Simulation summary

When MnFeNi4Rh2 (#99) is calculated with r²SCAN, the bulk modulus K is 206 GPa.